L11 CuPt by GGA-PBEsol (remark: not checked against measurements) → total Fermi surface area, summed over both spins 37.4 Å⁻², average carrier speed at the Fermi level 8.27 ×10⁵ m/s, density of states at the Fermi level 0.389 states/(eV atom)